{"compound": "TlNb₂C", "space_group": "R3̄m, rhombohedral", "method": "r2SCAN", "magnetic moment per atom [μB/atom]": 0.00}
{"compound": "Mo₃K₂S₄", "space_group": "R3̄, rhombohedral", "method": "r2SCAN", "magnetic moment per atom [μB/atom]": 0.00}
{"compound": "TbKCl₄", "space_group": "P4/nbm, tetragonal", "method": "r²SCAN+rVV10", "remark": "4f moments left out", "magnetic moment per atom [μB/atom]": 0.00}
{"compound": "NbTaN₂", "space_group": "P6̄m2, hexagonal", "method": "r2SCAN", "magnetic moment per atom [μB/atom]": 0.00}
{"compound": "Pd₄AsS₇", "space_group": "P2₁, monoclinic", "method": "r2SCAN", "magnetic moment per atom [μB/atom]": 0.00}
{"compound": "V₄CuS₈", "space_group": "F4̄3m, cubic", "method": "r2SCAN", "magnetic moment per atom [μB/atom]": 0.40}
{"compound": "GaLi₅As₂S", "space_group": "I4̄m2, tetragonal", "method": "r²SCAN+rVV10", "magnetic moment per atom [μB/atom]": 0.00}
{"compound": "GaIr₂", "space_group": "P2/m, monoclinic", "method": "r2SCAN", "magnetic moment per atom [μB/atom]": 0.00}
{"compound": "TlPd3O4", "space_group": "Fm-3m", "method": "r2SCAN", "magnetic moment per atom [μB/atom]": 0.00}
{"compound": "ZnCu₂Sc₃N", "space_group": "Fd3̄m, cubic", "method": "r2SCAN", "magnetic moment per atom [μB/atom]": 0.00}
{"compound": "Mg₁₅SrO₁₆", "space_group": "Im3̄m, cubic", "method": "r2SCAN", "magnetic moment per atom [μB/atom]": 0.00}
{"compound": "CrTi₈B₁₈", "space_group": "P6/mmm, hexagonal", "method": "r2SCAN", "remark": "the magnetic order is undecided", "magnetic moment per atom [μB/atom]": 0.06}
{"compound": "Ba₃H₂Si₂O₆", "space_group": "Pmn2₁, orthorhombic", "method": "r²SCAN+rVV10", "magnetic moment per atom [μB/atom]": 0.00}
{"compound": "Ti₂FeO₅", "space_group": "Cmcm, orthorhombic", "method": "r2SCAN", "magnetic moment per atom [μB/atom]": 0.00}
{"compound": "NiThBN", "space_group": "P4/nmm, tetragonal", "method": "r²SCAN+rVV10", "magnetic moment per atom [μB/atom]": 0.00}
{"compound": "BaIrTe3", "space_group": "Pnma", "method": "r2SCAN", "magnetic moment per atom [μB/atom]": 0.00}
{"compound": "Cd₂PmF₇", "space_group": "P1̄, triclinic", "method": "r²SCAN+rVV10", "remark": "4f moments left out", "magnetic moment per atom [μB/atom]": 0.00}
{"compound": "Ga₂InZn₂As₃Te₂", "space_group": "Imm2, orthorhombic", "method": "r²SCAN+rVV10", "magnetic moment per atom [μB/atom]": 0.00}
{"compound": "Hf₅Ge₄", "space_group": "Pnma, orthorhombic", "method": "r2SCAN", "magnetic moment per atom [μB/atom]": 0.00}
{"compound": "SrBaH₄", "space_group": "P4/mmm, tetragonal", "method": "r2SCAN", "magnetic moment per atom [μB/atom]": 0.00}
{"compound": "InY₁₆Si₁₁", "space_group": "P4̄, tetragonal", "method": "r2SCAN", "magnetic moment per atom [μB/atom]": 0.00}
{"compound": "IrCoGe", "space_group": "Pnma, orthorhombic", "method": "r2SCAN", "remark": "the magnetic order is undecided", "magnetic moment per atom [μB/atom]": 0.51}
{"compound": "AuTaO4", "space_group": "P2/c", "method": "r2SCAN", "magnetic moment per atom [μB/atom]": 0.00}
{"compound": "Ga₃Si₄S₃", "space_group": "P3̄m1, trigonal", "method": "optB86b-vdW", "magnetic moment per atom [μB/atom]": 0.00}
{"compound": "MnLuN", "space_group": "P4/nmm, tetragonal", "method": "r2SCAN", "magnetic moment per atom [μB/atom]": 0.00}
{"compound": "Ru₄LaCsAs₄", "space_group": "Cmmm, orthorhombic", "method": "r2SCAN", "magnetic moment per atom [μB/atom]": 0.00}
{"compound": "KCuZnTiSe3S", "space_group": "Ama2", "method": "r2SCAN", "magnetic moment per atom [μB/atom]": 0.00}
{"compound": "Ga₂ZnZr", "space_group": "I4/mmm, tetragonal", "method": "r2SCAN", "magnetic moment per atom [μB/atom]": 0.00}
{"compound": "GaSiCN", "space_group": "P3m1", "method": "r2SCAN", "magnetic moment per atom [μB/atom]": 0.00}
{"compound": "VSb₂I₂", "space_group": "P3̄m1, trigonal", "method": "r²SCAN+D3", "magnetic moment per atom [μB/atom]": 0.00}
{"compound": "Mg3Mn2Ti5N10", "space_group": "Cm", "method": "r2SCAN", "magnetic moment per atom [μB/atom]": 0.00}
{"compound": "Sn₂AlAg₅", "space_group": "Pmm2, orthorhombic", "method": "r2SCAN", "magnetic moment per atom [μB/atom]": 0.00}